a-SiO₂ with a surface OH coverage of 4.1 per nm², reaction O-H* + HfCl4 → O-HfCl3* + HCl at a full inhibitor layer of methanesulfonic acid (bound by MeSO3H + OH* → CH3SO3* + H2O; 3.4 per nm²), less one molecule per cell,, 1.45 nm² cell | rev-vdW-DF2//r2SCAN+rVV10 (remark: not checked against measurements; one patch of a glass that a learned potential made; the slab has a lower form) | transition-state energy (relative to the separated reactants) -0.11 eV | activation barrier (from the adsorbed state) 0.79 eV | shift of the transition-state energy by the inhibitor (inhibited less uninhibited surface, each at its best site) 0.36 eV | reaction energy (from the separated reactants to the adsorbed products) -0.28 eV | reaction energy (from the separated reactants to the separated products) -0.28 eV
amorphous 1:1:2 indium-gallium-zinc oxide, O atom (neighbours Zn at 1.94 Å (which has 4 O), In at 2.13 Å (5 O), In at 2.27 Å (4 O), In at 2.38 Å (5 O); 3.78 Å from the defect) at an O vacancy (charge 0; the missing O was bonded to 2 In and 1 Ga; nearest metals In at 2.0 Å, In at 2.4 Å, Ga at 2.6 Å, Zn at 3.1 Å and In at 3.8 Å) | LAK on r2SCAN geometries (remark: such values missed their lab check; a learned potential made the glass) | quadrupole coupling C_Q of ¹⁷O 1.88 MHz | field-gradient asymmetry η 0.53
LiAg2Al (Fm-3m), r2SCAN structure | LAK | ballistic conductance per area (across the (001) plane) 0.857 ×10¹⁵ S/m² | ballistic conductance per area (across the (110) plane) 0.844 ×10¹⁵ S/m² | ballistic conductance per area (across the (111) plane) 0.874 ×10¹⁵ S/m²
WC (P-6m2), Ag on C's site, rich limits set by the pure elements or spontaneous vacancies, ignoring other compounds | RPBE on r2SCAN geometries (remark: not checked against measurements) | solution energy (W-rich, Ag from bulk Ag) 9.58 eV | solution energy (C-rich, Ag from bulk Ag) 9.99 eV
rock-salt TiN (Fm-3m), O migration by the vacancy mechanism, path: the lowest for long-range travel, on N's site, paired with a vacancy of N | r2SCAN (remark: a rival form or path lies close; not checked against measurements) | lowest principal value of the saddle's elastic dipole less the ground state's orientation average (positive if it expands the crystal) 5.7 eV | middle principal value of the saddle's elastic dipole less the ground state's orientation average (positive if it expands the crystal) 8.2 eV | highest principal value of the saddle's elastic dipole less the ground state's orientation average (positive if it expands the crystal) 19.6 eV
clean (0001) facet of Ru, reaction MoCl5 → MoCl5* (between the inhibitors) at a full inhibitor layer of butanal (bound by butanal → C4H7O* + ½ H2; 3.8 per nm²), 1.57 nm² cell, gas at 10 Pa | transition-state theory on r2SCAN+rVV10 (remark: not checked against measurements; from a constrained structure, not a true saddle; the adsorbed precursor is ionized, so this holds only at about one per cell; the top may be a constrained point on the way into the layer; with estimated vibrations) | log10 of the prefactor of the reaction from the adsorbed state in s⁻¹ (400 °C) 12.2 | log10 of the rate constant of the reaction from the adsorbed state in s⁻¹ (400 °C) 11.5
wurtzite GaN, N antisite on the Ga site (N_{Ga}), charge +3, spin 1/2, about Cs symmetry, nucleus: Ga with 4 N at 1.94 to 1.96 Å, 3.49 Å from the atom with the most spin | PBEsol on HSE06 geometries | quadrupole coupling eQVzz/h of ⁶⁹Ga 3.69 MHz | net spin on the atom (in its Voronoi cell) -0.001 electrons
a free-standing (111) film of 8 cation layers cut from polar orthorhombic (Pca21) ZrO2, polar axis c, with 4 × (O replaced by 2 F) on each face per 46 Å² cell | r2SCAN+rVV10 (remark: not checked against measurements) | mean cation Bader charge in cation layer 7 (counted from the polarization's positive face) 2.69 e | mean cation Bader charge in cation layer 8 (counted from the polarization's positive face) 2.76 e
w-Ga₀.₇₅Sc₀.₂₅N:Y with Y at 4.17% of cation sites, stress-free, one quasi-random Ga34Sc12Y2N48 cell, single domain | HSE06 (remark: the same calculation in r2SCAN+rVV10 missed its lab check) | piezoelectric constant d33 10.4 pm/V | piezoelectric constant d31 -4.1 pm/V | piezoelectric constant d15 -3.3 pm/V | piezoelectric constant d33,f of a clamped film (along c) 6.57 pm/V
NH₂/NH-terminated amorphous Si₃N₄ (4.3 NH₂/nm², 4.3 NH/nm²), reaction N-H* + HfCp(OMe)3 → N-Hf(OMe)3* + CpH (HfCp(OMe)3 = (cyclopentadienyl)trimethoxohafnium), 1.16 nm² cell, gas at 10 Pa | transition-state theory on optB88-vdW//r2SCAN+rVV10 (remark: r2SCAN+rVV10 missed its lab check on sticking probabilities; its edge-sharing tetrahedra may be unusually reactive; one patch of a glass that a learned potential made; the slab has a lower form; with estimated vibrations) | log10 of the rate constant of the reaction from the adsorbed state in s⁻¹ (250 °C) 3.3
Cu2Al3 (P-3m1), Al vacancy | r2SCAN + transition-state theory with r2SCAN vibrations (remark: this method missed its lab check on diffusion in compounds; its lowest form is Cu vacancy plus Cu on Al's site) | log10 of the defect's own diffusion coefficient in cm²/s at 300 °C (in the basal plane) -10.2
aqueous-phase reaction of HF₂⁻ with Ge(OH)₃-GeH₃ (Ge cluster model) that breaks the Ge-Ge bond, 3 further explicit waters, etchant at 1 mol/L, associative path | r2SCAN-D4/SMD//B3LYP-D4 (remark: this method missed its lab check; the change with temperature is unreliable; ωB97M-V's barriers for Ge and SiGe are far above those from measured etch rates) | log10 of the Eyring rate per bond in s⁻¹ (80 °C, 1 mol/L of etchant) -7.3
two-atom system of uncharged Co and Ta in free space, lowest electronic state found, head-on collision, by centre-of-mass energy | scalar-relativistic LDA (remark: not checked against measurements; lacks spin-orbit coupling, which matters here) | distance of closest approach (at 1 eV) 1.507 Å | distance of closest approach (at 3 eV) 1.467 Å | distance of closest approach (at 10 eV) 1.374 Å | distance of closest approach (at 30 eV) 1.234 Å | distance of closest approach (at 100 eV) 1.034 Å
a 6-atom Rh cluster on Ag(111), lowest flat-lying form | r2SCAN+rVV10 | shortest Rh-Rh distance within the cluster 2.39 Å | shortest distance to a surface Ag atom 2.64 Å | net Bader charge on the cluster -0.37 e | net Hirshfeld spin moment on the cluster 4.8 μB | adhesion energy against the free cluster frozen in this shape (positive if bound) 9.84 eV
CoSi (P213), O trapped at a vacancy of Si, O next to 1 Si and 3 Co | r2SCAN (remark: rough, from a coarse k-mesh) | relaxation volume 3.0 Å³
Ti(N(CH3)2)4 adsorbed on Si/Ti-terminated C54-TiSi2(131) (axes a < b < c) | r2SCAN+rVV10//rev-vdW-DF2 (remark: the same calculation in rev-vdW-DF2 missed its lab check on binding energies; some starts fell apart, so it may be short-lived) | harmonic free energy of adsorption at 10 Pa (200 °C) -1.05 eV | harmonic free energy of adsorption at 10 Pa (300 °C) -0.64 eV | harmonic free energy of adsorption at 10 Pa (400 °C) -0.24 eV